Crystal  Symmetry  Theory  Remark  Result
Ga4P3N  Pm-3m  r²SCAN  -  theoretical Eg 0.00 eV
ordered Ga2Al0.5In0.5NAs2  P1  HSE  -  E_f -0.30 eV/atom
ZnCuBa4  P4/mmm  optPBE-vdW  -  N(E) within ~0.2 eV of EF 1.186 states/eV per atom
SiIn  Amm2  r²SCAN  doubtful  N(E) within ~0.2 eV of EF 0.391 states/eV per atom